Simulation summary

Calculations on a Zn atom (neighbours O at 1.93, 1.98 and 2.04 Å; nearest metal Zn at 2.80 Å; 1.58 Å from the defect) at an O vacancy with one H 2.4 Å away (charge 0; as H on metal; the missing O was bonded to 1 Ga and 2 Zn; the metals nearest to the vacant site are Zn at 1.6 Å, Ga at 1.8 Å, Ga at 2.7 Å, Zn at 2.9 Å and Zn at 3.4 Å) in amorphous oxide with a metal composition of In:Ga:Zn = 1:3:6 with r2SCAN (remark: not checked against measurements; a learned potential made the glass; the isotropic part lacks core polarization; this form is never the stable one in HSE06) yield an isotropic ⁶⁷Zn hyperfine coupling constant of 305 MHz, a smallest-magnitude principal value of the ⁶⁷Zn hyperfine tensor of 295 MHz, an intermediate-magnitude principal value of the ⁶⁷Zn hyperfine tensor of 295 MHz and a largest-magnitude ⁶⁷Zn A-tensor principal component of 325 MHz.